DFT results

Calculations on vanadium on the aluminum site in wurtzite AlN (spin magnetic moments of 1 and 2 μB in charge states +1 and 0, respectively) with HSE06 (remark: such values missed their lab check) yield an energy released on relaxing charge state +1 from the equilibrium geometry of charge state 0 to its own of 0.82 eV, a mean number of phonons emitted (Huang–Rhys factor) on relaxing in charge state +1 from the charge 0 geometry of 9.0, an effective vibrational quantum ħΩ at charge +1 along the generalized coordinate Q between charge states +1 and 0 of 85 meV, an energy released on relaxing charge state 0 from the equilibrium geometry of charge state +1 to its own of 0.83 eV, a mean number of phonons emitted (Huang–Rhys factor) on relaxing in charge state 0 from the charge +1 geometry of 9.5 and an effective vibrational quantum ħΩ at charge 0 along the generalized coordinate Q between charge states +1 and 0 of 81 meV.
Calculations on a Zn atom (bonded to 4 O; 3.53 Å from the defect) at an O vacancy holding one H (charge +1; as H on metal; the missing O was bonded to 2 Ga and 2 Zn; nearest metals Zn at 1.8 Å, Ga at 1.9 Å, Ga at 2.4 Å, Zn at 2.4 Å and Ga at 3.5 Å) in amorphous In-Ga-Zn oxide (In:Ga:Zn = 1:3:6) with HSE06 on r2SCAN geometries (remark: such values missed their lab check; a learned potential made the glass) yield a ⁶⁷Zn NMR quadrupolar coupling parameter C_Q of 15.2 MHz.
With r2SCAN, we obtain for the Si-F complex (substitutional Si and off-center substitutional F on two Mo sites) in Mo [Im-3m] (supercell of 108 sites, pair distance 2.65 Å, ideal sites 2.73 Å apart, no shared host neighbours, F with 4 neighbouring Mo) a relaxation volume change ΔV_rel on pairing of 0.7 Å³, a largest shift in position of any host atom of 0.08 Å, a partial charge on silicon from Bader analysis of -0.50 e, a shortest silicon-molybdenum distance of 2.60 Å, a displacement of Si from the ideal lattice site of 0.22 Å and a partial charge on fluorine from Bader analysis of -0.79 e.
With HSE06-D3(BJ) on r2SCAN+rVV10 geometries, we obtain for a bilayer of ZrSSe (S-Zr-Se from the bottom) in AbC CaB stacking (bottom-up stacking notation, uppercase anions) (remark: not checked against measurements) a potential step (top vacuum minus bottom vacuum) of -121.6 mV.
With r2SCAN, we obtain for a recoiling Al atom in AlF3 (α-AlF3 structure, bonded to 6 F, 176-atom cell at 0 K, kicked along [1 -0.14 -0.86 -0.18], 22° from pointing at a bonded neighbour, on a line that passes 0.5 Å from the F atom 4.1 Å ahead, one trajectory after a recoil of 56.3 eV) (remark: not checked against measurements) an excess potential energy ΔE_pot over the pristine lattice at the trajectory's highest-energy snapshot of 36.66 eV.
With r2SCAN, we obtain for B_Si–H complex near the interface of HfO2/SiO2 on Si0.75Ge0.25(001) strained to Si (7.3 Å into the Si0.75Ge0.25 from interface 1, its upper (001) face against SiO2) (remark: one site in one model; one charge is only metastable; the same calculation in HSE06 missed its lab check) a 0/-1 trap level above the Si0.75Ge0.25 valence band edge of 0.88 eV.
With harmonic transition-state theory on optB88-vdW//rev-vdW-DF2, we obtain for the reaction W(C6H6)2* + O* → W(C6H6)* + cyclo[CH(O)CHCHCHCHCH]* on W(110) (remark: the same calculation in rev-vdW-DF2 missed its lab check on barriers; only an estimate, as no saddle converged) a common logarithm of the rate constant of the forward reaction in s⁻¹ per site, at 200 °C and unit coverages of -2.4, a common logarithm of the rate constant of the forward reaction in s⁻¹ per site, at 300 °C and unit coverages of 0.2 and a common logarithm of the rate constant of the forward reaction in s⁻¹ per site, at 400 °C and unit coverages of 2.0.
With rev-vdW-DF2, we obtain for an ordered monolayer of the carboxylic acid C5H10O2 (R-COOH → RCOO* + ½ H2, R = butyl) on unmodified iridium (111) (surface density 3.93 molecules per nm², 1 in each cell) (remark: this kind of calculation missed its lab check) a ML thickness (top atom of uncoated substrate to top atom of film, leaving out H) of 6.3 Å.